formula & symmetry & case & theory & remark & isotropic hyperfine parameter a(⁶⁹Ga) [MHz] & anisotropic part (A∥ − a$_{iso}$)/2 of the ⁶⁹Ga hyperfine interaction [MHz] \\
\hline
hexagonal gallium nitride & - & N$_\text{i}$ defect, charge +2, spin 1/2, about C1 symmetry, nucleus: Ga with 4 N at 1.88 to 2.05 Å, 2.7 Å from the atom with the most spin & PBEsol on HSE06 geometries & the isotropic part lacks core polarization & 100 & 21.8 \\
monoclinic gallium oxide & - & O$_\text{i}$ defect, charge -1, spin 1/2, about Ci symmetry, nucleus: Ga with 6 O at 1.87 to 2.11 Å, 3.43 Å from the atom with the most spin, mean of 2 alike & DD-PBE0 on HSE06 geometries & this charge is never the stable one; the isotropic part lacks core polarization & -18.0 & 0.85 \\
IGZO & P2/m & Li$_\text{Zn}$-Si$_\text{Ga}$ associate, Ga and Zn ordered in rows, charge +1, spin 1/2, about C1 symmetry, nucleus: Ga with 4 O at 1.84 to 1.87 Å, 2.66 Å from the atom with the most spin & HSE & the isotropic part lacks core polarization & -31.4 & -0.22 \\
zincblende gallium arsenide & F$\bar{4}$3m & N$_\text{As}$-V$_\text{As}$ associate, charge 0, spin 1/2, about C1 symmetry, nucleus: Ga with 3 As at 2.49 to 2.60 Å and 1 Ga at 2.90 Å, 4.12 Å from the atom with the most spin & DD-PBE0 on HSE06 geometries & this charge is never the stable one; the isotropic part lacks core polarization & 279 & 6.25 \\